Simulation summary

At the PBE0 level, orthorhombic sodium iron trifluoride in #63 (spins alternating (010) planes) shows a net magnetic moment μ of 0.00 μB per atom.
At the vdW-DF-cx level, Co2Pd2SiGe in Pm shows a net magnetic moment μ of 0.17 μB per atom.
According to PBE, Fe3Ni4Hg in Pmmm (-0.8% biaxial strain in the (001) plane) has a net magnetic moment μ of 1.30 μB per atom.
According to r²SCAN, hexagonal Br₂MnN₂V in #187 (+0.75% biaxial strain in the (0001) plane) has a net magnetic moment μ of 0.97 μB per atom.
At the PBE level, monoclinic Mn₃PtTe₄ in #12 (spins ferromagnetic) shows a net magnetic moment μ of 1.28 μB per atom.
According to PBEsol, cubic CrN₄Ti₃ in #221 has a net magnetic moment μ of 0.29 μB per atom.
At the PBEsol level, tetragonal AlCe₂O₆Ti in #123 shows a net magnetic moment μ of 0.30 μB per atom.
At the LDA+U level, triclinic lithium manganese(III) oxide in #2 (-4.5% biaxial strain in the (001) plane) shows a net magnetic moment μ of 0.00 μB per atom.
At the LAK level, tetragonal CaMnPb in #129 (remark: not the ground state) shows a net magnetic moment μ of 1.50 μB per atom.
According to PBE, orthorhombic MnOSrTe in #63 has a net magnetic moment μ of 0.93 μB per atom.
According to PBEsol, CoAg in P-6m2 has a net magnetic moment μ of 0.85 μB per atom.
According to WC, orthorhombic Fe₂Ni₅Pt in #65 has a net magnetic moment μ of 1.17 μB per atom.